DFT results

Crystal  Symmetry  System  Theory  Result
TiVSi2  Pmn21  -  r2SCAN meta-GGA  density of states N(E) averaged over approximately EF ± 0.2 eV 0.598 states/eV per atom
PtTe5  Cmmm  at a pressure of 3 GPa  LDA (VWN)  density of states N(E) averaged over approximately EF ± 0.2 eV 0.351 states/eV per atom
Au3Zn  Cmmm  -  DFT (PBEsol)  density of states N(E) averaged over approximately EF ± 0.2 eV 0.286 states/eV per atom; average Fermi velocity 9.554 10⁵ m/s; Drude plasma energy ħω_p averaged over directions 7.475 eV; (ρλ)_avg over directions 10.03 10⁻¹⁶ Ω m²
NdIrSi3  I4mm  -  PBEsol+U  density of states N(E) averaged over approximately EF ± 0.2 eV 0.305 states/eV per atom; DOS spin polarization near EF 3.03 %; maximum local spin moment 2.871 μ_B
Ti4C5  I4/m  -  DFT (PBEsol)  density of states N(E) averaged over approximately EF ± 0.2 eV 0.377 states/eV per atom
Ca2PtPd  Fm-3m  -  DFT-LDA  density of states N(E) averaged over approximately EF ± 0.2 eV 0.237 states/eV per atom
Ta2MoGa  P4/mmm  -  HSE06 hybrid DFT  density of states N(E) averaged over approximately EF ± 0.2 eV 0.436 states/eV per atom
MnCoPtNi  Pmmm  biaxial ε∥ = +0.75%, (001) plane  r2SCAN meta-GGA  density of states N(E) averaged over approximately EF ± 0.2 eV 0.511 states/eV per atom; average Fermi velocity 5.194 10⁵ m/s; DOS spin polarization near EF -31.64 %; maximum local spin moment 3.861 μ_B; strain energy per atom 0.856 meV/atom; mean in-plane stress (negative in compression) 1.507 GPa